Y2FeMoO6 in P21/c by HSE06 -> volume per atom 11.8 A^3/atom
orthorhombic PtSiSb2 in #36 by r²SCAN+rVV10 -> volume per atom 22.0 A^3/atom
monoclinic Sc3LaO6 in #14, without spin polarization by r²SCAN+rVV10 -> volume per atom 12.8 A^3/atom
triclinic MoSbS4 in #2 by r²SCAN+rVV10 -> volume per atom 21.2 A^3/atom